Calculated properties

Ru(0001) with an adatom, reaction Ru(CO)3* → Ru(CO)3(g) at the added Ru atom (originally bonded to 3 Ru), 1.57 nm² cell by r2SCAN+rVV10 (remark: not checked against measurements; a state may be metastable; its electronic state is in doubt) → energy change on desorption of the etch product 4.20 eV
gas-phase reaction HfCpCl3 + cyclo[OSiH2OSiH2OSiH2OSiH2] → Hf(OSiH2OSiH2OSiH2OSiH2(cyclo[CHCHCHCHCH]))Cl3, second reactant: a molecular model of a siloxane ring of four Si; surface modeled: silica by ωB97X-D3(BJ) → length of the first reactant's hafnium–carbon bond undergoing reaction 2.47 Å, MBO of the reacting Hf–C bond in reactant 1 1.82, Hirshfeld charge q_Hf in reactant 1 0.56 e, d(Si–O) of the reacting bond in the second reactant 1.63 Å, Si–O Mayer bond order in the second reactant (reacting bond) 1.12, q_Hirshfeld(Si) at the reaction site in reactant 2 0.5 e
In-Ga-Zn oxide (amorphous, 4:1:1 metal atomic ratio), In atom (bonded to 5 O; to 6 O without the defect; 2.55 Å from the defect) at an O vacancy holding one H (charge -1; as H on metal; the missing O was bonded to 3 In and 1 Zn; nearest metals Ga at 1.7 Å, In at 1.7 Å, In at 2.5 Å, In at 2.9 Å and Zn at 3.2 Å) by LAK on r2SCAN geometries (remark: such values missed their lab check, which had only other elements; a learned potential made the glass; metals trap two of the electrons, and in HSE06 such forms are almost never as stable as charge +1) → ¹¹⁵In quadrupolar coupling constant C_Q 397 MHz
amorphous In-Ga-Zn oxide (In:Ga:Zn = 2:1:1), O atom (bonded to 2 In and 1 Zn; 3.54 Å from the defect) at interstitial H (charge +1; as a hydroxyl; nearest metals Ga at 2.5 Å, Zn at 2.6 Å, In at 2.7 Å, Zn at 2.8 Å and In at 3.0 Å) by DFT (r2SCAN) (remark: not checked against measurements; a learned potential made the glass; includes a lasting rearrangement of the glass; without the cell's charged background, about 0.2 eV higher per unit of positive charge; with the core hole its sign may differ) → initial-state contribution to the O 1s binding energy shift from the average over O atoms in the defect-free film -0.18 eV, defect-induced initial-state shift in the O 1s binding energy of the same atom -0.04 eV
wurtzite AlN with La on 33.3% of the cation sites, (0001) film at -3% biaxial strain, one quasi-random Al32La16N48 cell by r2SCAN+rVV10 (remark: not checked against measurements) → low-frequency dielectric constant for E ⊥ c, clamped cell 15.56, c-axis static dielectric constant, strain-clamped 18.21
Heusler ScNi₂Ga by hybrid DFT (HSE06) (remark: not checked against measurements; this method has a lower state, which isn't used) → G/A (ballistic) across (001) 0.784 ×10¹⁵ S/m², G/A (ballistic) across (110) 0.879 ×10¹⁵ S/m², G/A (ballistic) across (111) 0.945 ×10¹⁵ S/m², ⟨G/A⟩ in the ballistic limit, averaged over all plane normals 0.875 ×10¹⁵ S/m²
aqueous conversion of [In(C2O4)2(H2O)2]⁻ (distorted octahedral, singlet, ligand bound by 4 carboxyl O) to [In(C2O4)2(H2O)3]⁻ (pentagonal bipyramidal, singlet, ligand bound by 4 carboxyl O), balanced by liquid water; ligand, in any protonation state: oxalate by PBE0-D3(BJ)/SMD//B3LYP-D4 with no outer waters (remark: not checked against measurements) → ΔG°(25 °C) 18.5 kJ mol⁻¹
amorphous InGaZnO4 of low density (5.24 g/cm³), O atom (bonded to 3 In and 1 Zn; 3.48 Å from the defect) at interstitial H (charge +1; as a hydroxyl; nearest metals Ga at 2.3 Å, Zn at 2.6 Å, In at 2.6 Å, Zn at 3.1 Å and Zn at 3.4 Å) by DFT (r2SCAN) (remark: such values missed their lab check; a learned potential made the glass) → C_Q(¹⁷O) -1.76 MHz, EFG asymmetry parameter η 0.72
bare TiN (100) substrate, surface Ti atom (bonded to 5 N, and to F of the adsorbate; 0.1 Å above the adsorbate-free surface's top heavy atom) beside adsorbed atomic F, coverage 0.86 × 10¹⁴ cm⁻² by RPBE ΔSCF on r2SCAN+rVV10 geometries (remark: its lab check passed, but had no case like this) → Ti 2p3/2 core-level shift with respect to the substrate line 0.79 eV
(0001)-oriented β-Si₃N₄ with 6.0 NH₂ and 6.0 NH surface species per nm², band of the bend of NH bonded to two Si (2 modes per cell) at the reacting site after the step N-H* + SiH3(NiPr2) → N-SiH3* + HNiPr2, A_cell = 1.5 nm² by DFT (PBEsol) (remark: such values missed their lab check in r2SCAN+rVV10; the product may have lower forms) → ω_harm (intensity-weighted mean) 1153 1/cm
the reaction COH* → OH* + C* on Rh(211) by harmonic transition-state theory on r2SCAN+rVV10//rev-vdW-DF2 (remark: the same calculation in rev-vdW-DF2 missed its lab check on barriers; the slab's lower magnetic state isn't used) → log10(k1/s⁻¹), forward step, T = 200 °C 3.3, log10(k1/s⁻¹), forward step, T = 300 °C 4.9, log10(k1/s⁻¹), forward step, T = 400 °C 6.0, log10 kb (s⁻¹ per site, unit coverages) at 300 °C -1.3
monoclinic HfO₂(-111) hydroxylated to 2.3 bridged and 2.3 terminal OH groups/nm², F atom (bonded to Xe, and to Hf of the surface) of intact adsorbed XeF2, coverage 0.76 × 10¹⁴ cm⁻² by r2SCAN ΔSCF on r2SCAN+rVV10 geometries (remark: not checked against measurements; at best metastable, as a reacted form is lower) → initial-state contribution to the F 1s core-level shift relative to F bonded to Xe in gas-phase XeF₂ 0.93 eV
gas-phase reaction RuCp2 + SiF(OSiH3)3 → RuCpF + Si(OSiH3)3(cyclo[CHCHCHCHCH]), second reactant: a molecular model of a fluoride; surface modeled: silica by PBE0-D3(BJ)//ωB97X-D3(BJ) (remark: not checked against measurements) → TS enthalpy at 298 K relative to separated reactants (singlet pathway, step 1 of 2) 224.9 kJ mol⁻¹
W (space group Im-3m), free-standing 0.44 nm diameter [100] nanowire, 3 atoms per repeat by RPBE on rescaled r2SCAN geometries (remark: another spin state competes) → maximum atomic magnetic moment 0.14 μ_B, lowest site magnetic moment (largest moment taken as positive) -0.02 μ_B, sum of local magnetic moments per 3-atom cell 0.26 μ_B
elemental silver (Ag) (space group Fm-3m), suspended 0.87 nm diameter [100]-oriented nanowire, 14-atom repeat unit by RPBE on rescaled r2SCAN geometries (remark: not checked against measurements) → energy ΔE above the bulk crystalline phase (T = 0 K) 0.373 eV atom⁻¹, effective surface energy γ_eff at 0 K (excess energy per nominal area) 0.71 J m-2
bond scission step SiCl₃N(C(CH₃)(NCH₃))(CH₃)* → SiCl₂N(C(CH₃)(NCH₃))(CH₃)* + Cl* on the Si termination of CoSi₂(111) by r2SCAN+rVV10//rev-vdW-DF2 (remark: the same calculation in rev-vdW-DF2 missed its lab check; the saddle is mainly another motion than the bond's breaking) → transition-state energy relative to the gas-phase reactant 0.14 eV